First-principles data

When TaVGa (space group Imma) (biaxially strained by +0.5% in the (100) plane) is calculated with HSE12s, the density of electronic states g(E) within roughly 0.2 eV on either side of the Fermi level is 0.511 states/eV per atom, the energy difference ΔE with respect to the unstrained lattice is 0.942 meV/atom and the mean biaxial stress (tension positive) is 1.975 GPa.
We ran r2SCAN meta-GGA on Nb<sub>3</sub>Ir<sub>2</sub>NiZnAl<sub>2</sub> (space group Amm2) and found that its density of electronic states g(E) within roughly 0.2 eV on either side of the Fermi level is 0.403 states/eV per atom.